DFT results

Q: What does r2SCAN meta-GGA give for CrIr₅Mo₂ (space group Amm2)?
A: The bulk modulus is 317 GPa.

Task: estimate the r2SCAN meta-GGA result for In₅PdSc (space group P4/mmm).
Answer: electrons per atom (filled shells, In 5p) 2.0 and band centre from the Fermi level (filled shells, In 5p) -3.64 eV

Q: What does HSE06 hybrid DFT give for PRuTa (space group P-62m)?
A: The calculated band gap is 0.00 eV.

Q: What does r2SCAN meta-GGA give for AgTe2F9 (space group P-1)?
A: The mean Bader basin volume (Ag) is 18.6 Å³, the mean Bader basin volume (Te) is 16.1 Å³ and the mean Bader basin volume (F) is 14.2 Å³.

Q: What does r2SCAN meta-GGA give for CuGa3As2Se2 (space group P-4m2)?
A: The distance to the next valence band is 0.00 eV.

Task: estimate the r2SCAN meta-GGA result for IrMgSc₂ (space group P4/mmm).
Answer: reflectance (450 nm) 39 %, reflectance (550 nm) 50 %, reflectance (633 nm) 52 % and reflectance (650 nm) 54 %

Q: What does r2SCAN meta-GGA give for Zr2TiBi (space group P4/mmm)?
A: The reflectance (450 nm) is 52 %, the reflectance (550 nm) is 52 %, the reflectance (633 nm) is 52 % and the reflectance (650 nm) is 52 %.

Task: estimate the r2SCAN+U result for As₂Ba₂MnO₈ (space group P2₁/c).
Answer: mean Bader basin volume (Ba) 25.7 Å³, mean Bader basin volume (Mn) 10.4 Å³, mean Bader basin volume (As) 7.8 Å³ and mean Bader basin volume (O) 16.6 Å³

Task: estimate the r2SCAN meta-GGA result for CCrGaMo (space group P6₃mc).
Answer: interband ε2 (3 eV) 17 and interband ε2 (5 eV) 13

Task: estimate the r2SCAN meta-GGA result for AgCu₃Sn₄Sr₂ (space group P-4m2).
Answer: reflectance (450 nm) 42 %, reflectance (550 nm) 46 %, reflectance (633 nm) 64 % and reflectance (650 nm) 66 %

Q: What does r2SCAN meta-GGA give for Ir₂Pt₃V₃ (space group Immm)?
A: The shear modulus is 136 GPa, the Young's modulus is 345 GPa, the Poisson ratio is 0.27, the density is 16.3 g/cm³, the hydrostatic bulk modulus is 248 GPa and the universal anisotropy index is 0.53.

Q: What does r2SCAN+rVV10 give for AlSbY₂ (space group Amm2) (remark: metallic, and in good metals electrons carry most of the heat)?
A: The bulk over shear modulus is 1.59, the longitudinal sound speed is 5.08 km/s, the transverse sound speed is 2.97 km/s, the mean sound speed is 3.30 km/s, the Debye temperature is 333 K and the minimum lattice thermal conductivity is 0.71 W/(m K).